Simulation summary

With SOGGA, we obtain for tetragonal Al3MnNi2 (P4/mmm) a volume per atom of 12.0 Å³ per atom.
With DFT-r2SCAN, we obtain for monoclinic Cs2SSe3SrZn2 (Cm) a mean shortest distance from Se to any other atom of 2.440 Å and a mean shortest distance from S to any other atom of 2.408 Å.